compound; case; theory; remark; core-level Cl 2p3/2 binding-energy shift (relative to Cl bonded to Al in gaseous AlCl3) [eV]; initial-state part of the Cl 2p3/2 shift (relative to Cl bonded to Al in gaseous AlCl3) [eV]; final-state (screening) part of the Cl 2p3/2 shift (relative to Cl bonded to Al in gaseous AlCl3) [eV]
bare m-HfO2(001) surface; "Cl atom (bonded to Al, and to 2 Hf of the surface; Cl-Al 2.26 Å, Cl-surface Hf 2.63 to 3.06 Å) of intact adsorbed AlCl3, at a coverage of 0.95/nm²"; r2SCAN ΔSCF on r2SCAN+rVV10 geometries; "not checked against measurements; the surface is metastable, as it has a lower form; at best metastable, as a reacted form is lower"; -1.96; -0.33; -1.63